## NaAlNb2O6 (P4/mmm)
DFT-PBE results
E$_f$: -2.19 eV per atom

## monoclinic MgZnO$_2$ (Pm), -1% (010) biaxial strain
rigid-ion Morse (force field) results
volume: 11.8 Å3/atom

## rhombohedral Ti$_4$C$_3$N (R-3m)
SevenNet-l3i5 (machine-learned potential) results
volume: 10.0 Å3/atom

## orthorhombic GaVO$_4$ (Cmmm)
DFT-HSE06 results
calculated electronic band gap: 1.72 eV